Calculated properties

Calculations on the reaction TaI5* → TaI4* + I* on Al-terminated Al3Ta(110) precovered with 5.7 I per nm² (1.4 nm² cell) with RPBE//rev-vdW-DF2 (remark: the layer rearranges into a higher form than its reference, and a lower one may exist; any barrier to entering the layer is left out; no saddle was found on the path) yield an apparent barrier along the proposed path, referenced to the gas-phase reactant of 1.13 eV.
With optB88-vdW//rev-vdW-DF2, we obtain for the reaction Rh(Me-amd)(CO)2* → Rh(CO)2* + Me-amd* on Rh(111) precovered with 5.1 C2H5 per nm² (1.57 nm² cell, Me-amd: N,N'-dimethylacetamidinate) (remark: the same calculation in rev-vdW-DF2 missed its lab check on clean surfaces' barriers; any barrier to entering the layer is left out; no saddle, and the path may rise further) an apparent barrier along the proposed path, referenced to the gas-phase reactant of -0.16 eV.
Calculations on the loss of one H atom from adsorbed Ir(CH₂CHCH₂)(CO)₃ to the Ir(211) surface, leaving Ir(CH₂CHCH)(CO)₃* and H*, at a NH precoverage of 7.7 per nm² (surface cell area 1.82 nm²) with optB88-vdW//rev-vdW-DF2 (remark: the same calculation in rev-vdW-DF2 missed its lab check on clean surfaces' barriers; the barrier may be far too high, as the path may not begin at the reactant's lowest pose; the barrier may be far too high, as the top wasn't joined to the reactant; no saddle, as the path falls straight to the products; further bonds break past the saddle) yield an apparent barrier along the proposed path, referenced to the gas-phase reactant of -1.74 eV.
With r²SCAN+rVV10//rev-vdW-DF2, we obtain for the surface reaction SiH₂I₂_ad → SiHI₂_ad + H_ad on Si-terminated TaSi₂(101̄2) in the presence of 7.9 coadsorbed Br per nm² (surface cell area 1.53 nm²) (remark: the same calculation in rev-vdW-DF2 missed its lab check on clean surfaces' barriers; the layer has a lower arrangement that the search missed; the surface itself rearranges; the layer rearranges into a higher form than its reference, and a lower one may exist; may include a further rebuilding of the surface; the barrier may be far too high, as the top wasn't joined to the reactant; no saddle, as the path falls straight to the products) an apparent barrier along the proposed path, referenced to the gas-phase reactant of 1.89 eV.
With RPBE//rev-vdW-DF2, we obtain for the dissociation of adsorbed SiH₄ into adsorbed SiH₃ and H on the Si-terminated C54-TiSi₂(111) surface precovered with 3.7 N(CH₃)₂/nm² (surface cell area 1.36 nm²) (remark: the barrier may be far too high, as the top wasn't joined to the reactant; any barrier to entering the layer is left out; no saddle, as the path falls straight to the products) an apparent barrier along the proposed path, referenced to the gas-phase reactant of 1.28 eV.